Relaxed structures from a DFT study of Cd on Si's site at the 30° Shockley partial in Si (Fd-3m)

They can include metastable forms and reference structures, such as a clean host or a free molecule. Learned potentials proposed many of the starting structures, and made any amorphous part.

The defect in the perfect supercell (CdSi575, charge -2), relaxed in r2SCAN:
576
Lattice="20.0042 -18.8602 0 20.0042 18.8602 0 0 0 15.3993" pbc="T T T"
Si 20.003 -16.503 -0.001
Si 22.224 -15.717 0
Si 15.558 -13.358 0
Si 22.226 -13.359 0
Si 17.781 -12.572 -0.001
Si 24.447 -12.573 -0.001
Si 11.113 -10.215 -0.001
Si 17.782 -10.215 0
Si 24.452 -10.215 0.001
Si 13.335 -9.429 -0.001
Si 20.004 -9.43 -0.001
Si 13.336 -7.072 -0.001
Si 20.003 -7.073 -0.001
Si 26.645 -7.065 0.024
Si 8.89 -6.284 -0.001
Si 15.557 -6.286 -0.001
Si 22.224 -6.288 -0.001
Si 8.89 -3.927 -0.001
Si 15.559 -3.929 -0.001
Si 22.23 -3.93 -0.001
Si 4.441 -3.143 -0.001
Si 11.113 -3.141 -0.001
Si 17.783 -3.145 -0.001
Si 4.444 -0.785 -0.001
Si 11.114 -0.783 -0.001
Si 17.783 -0.788 -0.001
Si 24.453 -0.788 -0.001
Si 31.101 -0.762 0.024
Si 6.667 0.002 0
Si 13.336 0.004 -0.001
Si 20.006 0 -0.001
Si 6.668 2.358 -0.001
Si 20.004 2.357 -0.001
Si 26.673 2.356 -0.001
Si 33.339 2.356 0
Si 8.891 3.147 0
Si 22.227 3.144 -0.001
Si 28.894 3.148 -0.001
Si 35.562 3.146 -0.001
Si 22.226 5.502 -0.001
Si 28.893 5.504 -0.002
Si 11.114 6.304 -0.001
Si 17.779 6.29 -0.001
Si 24.449 6.288 -0.001
Si 31.117 6.288 -0.001
Si 24.448 8.646 -0.001
Si 13.358 9.426 0.034
Si 20 9.432 -0.001
Si 26.671 9.433 -0.001
Si 26.672 11.791 -0.001
Si 15.57 12.554 0.034
Si 17.765 15.71 -0.001
Si 20 18.858 0
Si 13.393 11.747 0.085
Si 18.889 -15.718 1.924
Si 18.891 -13.361 1.925
Si 25.564 -13.356 1.924
Si 14.446 -12.571 1.925
Si 21.113 -12.574 1.925
Si 14.447 -10.215 1.925
Si 21.114 -10.217 1.925
Si 27.788 -10.21 1.921
Si 10.001 -9.428 1.924
Si 16.669 -9.429 1.924
Si 23.335 -9.43 1.925
Si 10.003 -7.071 1.923
Si 16.668 -7.072 1.924
Si 23.317 -7.072 1.936
Si 30.016 -7.065 1.907
Si 12.224 -6.285 1.923
Si 18.891 -6.288 1.924
Si 25.53 -6.289 1.936
Si 32.256 -6.305 1.935
Si 5.555 -3.927 1.923
Si 12.225 -3.928 1.924
Si 18.894 -3.932 1.923
Si 25.564 -3.93 1.926
Si 32.225 -3.941 1.907
Si 34.447 -3.15 1.917
Si 7.778 -3.142 1.924
Si 14.447 -3.142 1.924
Si 21.117 -3.145 1.924
Si 27.792 -3.149 1.914
Si 1.112 -0.785 1.924
Si 7.779 -0.785 1.924
Si 14.448 -0.785 1.923
Si 21.117 -0.787 1.924
Si 27.785 -0.788 1.925
Si 34.447 -0.791 1.921
Si 3.333 0.002 1.925
Si 10.002 0.002 1.924
Si 16.672 -0.001 1.923
Si 23.34 -0.001 1.923
Si 29.998 0.03 1.936
Si 36.669 -0.004 1.923
Si 3.335 2.359 1.924
Si 10.003 2.358 1.924
Si 16.671 2.356 1.923
Si 23.339 2.357 1.923
Si 29.997 2.378 1.935
Si 36.672 2.354 1.924
Si 5.557 3.146 1.924
Si 12.225 3.147 1.924
Si 18.893 3.144 1.924
Si 25.562 3.143 1.924
Si 32.227 3.146 1.925
Si 12.226 5.503 1.922
Si 18.891 5.502 1.923
Si 25.56 5.501 1.924
Si 32.228 5.503 1.925
Si 7.782 6.292 1.923
Si 14.46 6.263 1.941
Si 21.114 6.288 1.924
Si 27.782 6.29 1.924
Si 14.454 8.609 1.933
Si 21.114 8.646 1.923
Si 27.782 8.647 1.923
Si 10.008 9.437 1.917
Si 16.669 9.432 1.927
Si 23.337 9.431 1.924
Si 16.705 11.794 1.933
Si 23.339 11.789 1.923
Si 18.919 12.571 1.941
Si 25.561 12.576 1.923
Si 18.891 14.93 1.922
Si 21.112 15.717 1.924
Si 20.003 -16.504 3.849
Si 22.225 -15.716 3.849
Si 15.556 -13.361 3.849
Si 22.228 -13.358 3.849
Si 17.778 -12.575 3.85
Si 24.45 -12.571 3.849
Si 11.112 -10.214 3.849
Si 17.779 -10.217 3.85
Si 24.452 -10.213 3.849
Si 13.334 -9.429 3.849
Si 20.001 -9.431 3.85
Si 26.675 -9.427 3.847
Si 13.333 -7.071 3.848
Si 26.672 -7.068 3.846
Si 8.893 -6.284 3.847
Si 15.554 -6.286 3.848
Si 28.902 -6.292 3.838
Si 8.891 -3.927 3.849
Si 15.558 -3.929 3.849
Si 28.899 -3.932 3.844
Si 35.558 -3.933 3.845
Si 4.445 -3.141 3.849
Si 11.113 -3.142 3.849
Si 17.782 -3.147 3.847
Si 24.452 -3.144 3.849
Si 31.125 -3.148 3.837
Si 4.446 -0.783 3.849
Si 11.114 -0.785 3.849
Si 17.784 -0.791 3.846
Si 31.113 -0.787 3.846
Si 37.783 -0.789 3.848
Si 6.668 0.003 3.849
Si 13.337 0.001 3.849
Si 20.005 -0.001 3.848
Si 26.673 -0.002 3.849
Si 33.338 -0.004 3.847
Si 6.67 2.361 3.849
Si 13.337 2.358 3.849
Si 20.005 2.357 3.848
Si 33.337 2.355 3.849
Si 8.892 3.148 3.849
Si 22.227 3.143 3.848
Si 35.56 3.141 3.849
Si 8.894 5.506 3.848
Si 22.227 5.501 3.847
Si 11.117 6.293 3.848
Si 24.449 6.288 3.848
Si 31.115 6.29 3.85
Si 17.781 8.645 3.849
Si 24.45 8.646 3.848
Si 11.116 8.651 3.845
Si 13.342 9.432 3.846
Si 26.671 9.436 3.847
Si 26.676 11.792 3.845
Si 15.559 12.568 3.846
Si 22.227 14.932 3.849
Si 17.777 15.713 3.848
Si 20.001 18.859 3.849
Si 19.993 -7.073 3.854
Si 22.212 -6.288 3.857
Si 22.227 -3.929 3.85
Si 24.449 -0.786 3.851
Si 26.671 2.358 3.85
Si 15.565 3.13 3.856
Si 28.889 3.158 3.857
Si 15.566 5.481 3.859
Si 28.89 5.512 3.854
Si 17.784 6.286 3.851
Si 20.006 9.43 3.851
Si 13.327 11.794 3.861
Si 20.025 11.789 3.859
Si 22.242 12.574 3.856
Si 18.89 -15.718 5.774
Si 18.892 -13.361 5.774
Si 25.563 -13.356 5.774
Si 14.444 -12.574 5.774
Si 21.114 -12.574 5.774
Si 14.445 -10.217 5.774
Si 21.116 -10.216 5.774
Si 27.787 -10.21 5.774
Si 10.001 -9.427 5.774
Si 16.667 -9.43 5.774
Si 23.338 -9.429 5.774
Si 10.002 -7.07 5.774
Si 16.66 -7.073 5.774
Si 23.337 -7.071 5.774
Si 30.006 -7.067 5.774
Si 12.224 -6.285 5.774
Si 18.879 -6.288 5.774
Si 25.564 -6.289 5.774
Si 32.234 -6.29 5.772
Si 5.558 -3.926 5.774
Si 12.224 -3.928 5.774
Si 18.892 -3.93 5.774
Si 25.564 -3.93 5.774
Si 32.224 -3.93 5.774
Si 7.78 -3.14 5.774
Si 14.447 -3.143 5.774
Si 21.115 -3.143 5.774
Si 27.79 -3.148 5.774
Si 34.45 -3.149 5.774
Si 1.11 -0.786 5.774
Si 7.781 -0.783 5.774
Si 14.448 -0.787 5.774
Si 21.114 -0.786 5.774
Si 27.785 -0.789 5.774
Si 34.447 -0.79 5.774
Si 3.333 0.001 5.774
Si 10.003 0.003 5.774
Si 16.675 -0.013 5.774
Si 23.337 0.001 5.774
Si 30.008 -0.002 5.774
Si 36.67 -0.004 5.774
Si 16.677 2.339 5.774
Si 3.334 2.359 5.774
Si 10.004 2.361 5.774
Si 23.337 2.359 5.774
Si 30.003 2.358 5.774
Si 36.672 2.354 5.774
Si 5.557 3.146 5.774
Si 12.227 3.147 5.774
Si 18.895 3.14 5.774
Si 25.559 3.145 5.774
Si 32.227 3.143 5.774
Si 12.226 5.504 5.774
Si 18.896 5.499 5.774
Si 25.559 5.503 5.774
Si 32.226 5.5 5.774
Si 7.782 6.292 5.774
Si 14.452 6.285 5.774
Si 21.118 6.285 5.774
Si 27.777 6.301 5.774
Si 14.444 8.644 5.774
Si 21.119 8.643 5.774
Si 27.78 8.655 5.774
Si 10.007 9.434 5.774
Si 16.669 9.431 5.774
Si 23.341 9.431 5.774
Si 16.669 11.792 5.774
Si 23.358 11.789 5.774
Si 18.896 12.571 5.774
Si 25.574 12.577 5.774
Si 18.891 14.93 5.774
Si 21.114 15.716 5.774
Si 20.003 -16.504 7.699
Si 22.225 -15.716 7.699
Si 15.556 -13.361 7.699
Si 22.228 -13.358 7.699
Si 17.778 -12.575 7.699
Si 24.45 -12.571 7.699
Si 11.112 -10.214 7.699
Si 17.779 -10.217 7.698
Si 24.452 -10.213 7.699
Si 13.334 -9.428 7.699
Si 20.001 -9.431 7.698
Si 26.675 -9.427 7.701
Si 13.333 -7.071 7.7
Si 19.993 -7.073 7.693
Si 26.673 -7.068 7.701
Si 8.893 -6.284 7.701
Si 15.554 -6.286 7.7
Si 22.211 -6.287 7.691
Si 28.903 -6.291 7.711
Si 8.891 -3.927 7.699
Si 15.558 -3.929 7.7
Si 22.227 -3.929 7.698
Si 28.898 -3.932 7.703
Si 35.558 -3.933 7.702
Si 4.445 -3.141 7.699
Si 11.113 -3.142 7.699
Si 17.782 -3.147 7.701
Si 24.452 -3.144 7.699
Si 31.124 -3.149 7.711
Si 4.446 -0.783 7.699
Si 11.114 -0.785 7.699
Si 17.783 -0.791 7.702
Si 24.449 -0.786 7.697
Si 31.113 -0.788 7.701
Si 37.782 -0.789 7.7
Si 6.669 0.003 7.699
Si 13.337 0.001 7.699
Si 20.005 -0.001 7.7
Si 26.673 -0.002 7.699
Si 33.338 -0.004 7.701
Si 6.67 2.361 7.699
Si 13.337 2.358 7.699
Si 20.005 2.356 7.7
Si 26.671 2.357 7.698
Si 33.337 2.355 7.699
Si 8.892 3.148 7.699
Si 15.566 3.129 7.692
Si 22.227 3.144 7.7
Si 35.56 3.141 7.699
Si 28.889 3.159 7.691
Si 8.893 5.506 7.7
Si 15.566 5.48 7.689
Si 22.227 5.501 7.7
Si 28.889 5.512 7.694
Si 11.117 6.293 7.7
Si 17.783 6.286 7.697
Si 24.449 6.288 7.7
Si 31.115 6.29 7.698
Si 17.781 8.645 7.7
Si 24.45 8.646 7.7
Si 11.116 8.651 7.702
Si 13.342 9.432 7.702
Si 20.006 9.43 7.697
Si 26.671 9.436 7.701
Si 13.326 11.795 7.684
Si 20.026 11.788 7.688
Si 26.676 11.792 7.702
Si 15.559 12.568 7.702
Si 22.242 12.574 7.691
Si 22.227 14.932 7.699
Si 17.777 15.713 7.7
Si 20.001 18.859 7.699
Si 18.889 -15.718 9.624
Si 18.891 -13.361 9.623
Si 25.564 -13.356 9.624
Si 14.446 -12.571 9.623
Si 21.113 -12.574 9.623
Si 14.447 -10.215 9.623
Si 21.114 -10.217 9.623
Si 27.788 -10.21 9.627
Si 10.001 -9.428 9.624
Si 16.669 -9.429 9.624
Si 23.335 -9.43 9.623
Si 10.003 -7.071 9.625
Si 16.668 -7.072 9.624
Si 23.316 -7.072 9.612
Si 30.016 -7.065 9.642
Si 12.224 -6.285 9.625
Si 18.891 -6.288 9.624
Si 25.53 -6.289 9.61
Si 32.256 -6.306 9.61
Si 5.555 -3.927 9.624
Si 12.225 -3.928 9.624
Si 18.894 -3.932 9.625
Si 25.564 -3.93 9.622
Si 32.225 -3.941 9.642
Si 34.447 -3.15 9.63
Si 7.778 -3.142 9.624
Si 14.447 -3.142 9.624
Si 21.117 -3.145 9.624
Si 27.793 -3.15 9.634
Si 1.112 -0.785 9.623
Si 7.779 -0.785 9.624
Si 14.448 -0.785 9.625
Si 21.117 -0.787 9.624
Si 27.785 -0.788 9.622
Si 34.447 -0.791 9.627
Si 3.333 0.002 9.623
Si 10.002 0.002 9.623
Si 16.672 -0.001 9.625
Si 23.34 -0.001 9.624
Si 29.997 0.03 9.61
Si 36.669 -0.004 9.625
Si 3.335 2.359 9.623
Si 10.003 2.358 9.624
Si 16.671 2.356 9.625
Si 23.339 2.357 9.624
Si 29.997 2.379 9.612
Si 36.672 2.354 9.624
Si 5.557 3.146 9.624
Si 12.225 3.147 9.624
Si 18.893 3.144 9.624
Si 25.562 3.144 9.624
Si 32.227 3.146 9.623
Si 12.226 5.504 9.626
Si 18.891 5.502 9.624
Si 25.56 5.501 9.624
Si 32.228 5.503 9.623
Si 7.782 6.292 9.625
Si 14.46 6.263 9.606
Si 21.114 6.288 9.624
Si 27.782 6.29 9.624
Si 14.454 8.609 9.615
Si 21.114 8.646 9.624
Si 27.782 8.647 9.624
Si 10.007 9.437 9.63
Si 16.668 9.432 9.621
Si 23.337 9.431 9.624
Si 16.706 11.794 9.615
Si 23.339 11.789 9.625
Si 18.919 12.571 9.606
Si 25.561 12.576 9.625
Si 18.891 14.93 9.626
Si 21.112 15.717 9.623
Si 20.003 -16.503 11.548
Si 22.224 -15.717 11.548
Si 15.558 -13.358 11.548
Si 22.226 -13.359 11.547
Si 17.781 -12.572 11.549
Si 24.447 -12.573 11.548
Si 11.113 -10.215 11.549
Si 17.782 -10.215 11.548
Si 24.452 -10.215 11.547
Si 13.335 -9.429 11.549
Si 20.004 -9.43 11.549
Si 13.336 -7.072 11.549
Si 20.002 -7.073 11.549
Si 26.644 -7.065 11.522
Si 8.89 -6.284 11.549
Si 15.557 -6.286 11.549
Si 22.224 -6.288 11.549
Si 8.89 -3.927 11.549
Si 15.559 -3.929 11.549
Si 22.23 -3.93 11.548
Si 4.442 -3.142 11.549
Si 11.113 -3.141 11.549
Si 17.783 -3.145 11.549
Si 24.454 -3.146 11.549
Si 4.444 -0.785 11.549
Si 11.114 -0.783 11.549
Si 17.783 -0.788 11.549
Si 24.453 -0.788 11.549
Si 31.101 -0.761 11.522
Si 6.667 0.001 11.548
Si 13.336 0.004 11.549
Si 20.006 0 11.549
Si 26.676 -0.002 11.549
Si 6.668 2.358 11.549
Si 13.336 2.361 11.55
Si 20.004 2.357 11.549
Si 26.673 2.356 11.548
Si 33.339 2.355 11.547
Si 8.891 3.147 11.548
Si 15.56 3.145 11.55
Si 22.227 3.144 11.549
Si 28.894 3.148 11.549
Si 35.562 3.146 11.549
Si 15.556 5.501 11.549
Si 22.226 5.502 11.549
Si 28.893 5.504 11.549
Si 11.115 6.304 11.549
Si 17.779 6.29 11.549
Si 24.449 6.288 11.549
Si 31.117 6.288 11.549
Si 17.776 8.648 11.55
Si 24.448 8.646 11.549
Si 13.358 9.425 11.515
Si 20 9.432 11.549
Si 26.671 9.433 11.549
Si 13.395 11.746 11.459
Si 20.003 11.79 11.549
Si 26.672 11.791 11.549
Si 15.571 12.555 11.514
Si 22.225 12.573 11.55
Si 22.223 14.931 11.549
Si 17.765 15.71 11.549
Si 20 18.858 11.547
Si 26.672 -9.427 11.552
Si 28.857 -6.304 11.556
Si 28.911 -3.94 11.555
Si 35.547 -3.941 11.559
Si 31.122 -3.101 11.556
Si 37.783 -0.789 11.55
Si 33.337 0 11.552
Si 8.893 5.504 11.551
Si 11.12 8.663 11.559
Si 18.9 -15.703 13.474
Si 25.547 -13.378 13.473
Si 18.899 -13.35 13.473
Si 14.446 -12.573 13.474
Si 21.12 -12.567 13.473
Si 14.447 -10.216 13.474
Si 21.12 -10.211 13.474
Si 27.772 -10.249 13.473
Si 10.001 -9.428 13.474
Si 16.669 -9.43 13.474
Si 23.342 -9.427 13.473
Si 29.966 -9.434 13.473
Si 10.002 -7.071 13.474
Si 16.669 -7.072 13.474
Si 23.34 -7.069 13.473
Si 29.887 -7.113 13.474
Si 12.224 -6.285 13.474
Si 18.89 -6.288 13.474
Si 25.563 -6.29 13.473
Cd 32.223 -6.282 13.471
Si 5.555 -3.927 13.474
Si 12.225 -3.928 13.474
Si 18.894 -3.93 13.474
Si 25.568 -3.931 13.474
Si 32.227 -3.803 13.474
Si 7.778 -3.141 13.474
Si 14.447 -3.142 13.474
Si 21.117 -3.145 13.474
Si 27.793 -3.149 13.473
Si 34.442 -3.104 13.473
Si 1.105 -0.792 13.473
Si 7.779 -0.783 13.474
Si 14.448 -0.784 13.474
Si 21.117 -0.787 13.473
Si 27.788 -0.79 13.473
Si 34.479 -0.764 13.473
Si 3.326 -0.006 13.474
Si 10.002 0.004 13.474
Si 16.672 -0.001 13.473
Si 23.341 -0.001 13.473
Si 30.01 0.001 13.473
Si 36.687 0.028 13.473
Si 3.326 2.349 13.474
Si 10.003 2.362 13.474
Si 16.671 2.355 13.473
Si 23.339 2.357 13.473
Si 30.004 2.357 13.473
Si 36.687 2.376 13.473
Si 5.545 3.131 13.474
Si 18.893 3.145 13.474
Si 25.562 3.143 13.473
Si 32.228 3.142 13.473
Si 12.225 3.152 13.474
Si 12.225 5.511 13.474
Si 18.89 5.503 13.474
Si 25.56 5.501 13.473
Si 32.228 5.499 13.473
Si 7.758 6.265 13.473
Si 14.448 6.301 13.473
Si 21.114 6.288 13.473
Si 27.782 6.291 13.473
Si 21.113 8.647 13.474
Si 27.782 8.648 13.473
Si 14.435 8.659 13.474
Si 16.662 9.435 13.473
Si 23.336 9.431 13.474
Si 16.651 11.793 13.474
Si 23.339 11.79 13.473
Si 18.878 12.567 13.473
Si 25.561 12.576 13.474
Si 18.882 14.926 13.474
Si 21.105 15.712 13.474
Si 26.672 -9.427 15.395
Si 28.857 -6.304 15.391
Si 28.91 -3.94 15.392
Si 35.548 -3.941 15.388
Si 24.454 -3.146 15.398
Si 31.121 -3.101 15.391
Si 37.783 -0.789 15.396
Si 26.676 -0.002 15.398
Si 33.337 0 15.395
Si 13.336 2.361 15.398
Si 15.56 3.145 15.397
Si 8.893 5.504 15.396
Si 15.557 5.501 15.397
Si 17.776 8.648 15.397
Si 11.12 8.663 15.388
Si 20.003 11.79 15.397
Si 22.225 12.573 15.397
Si 22.223 14.931 15.398
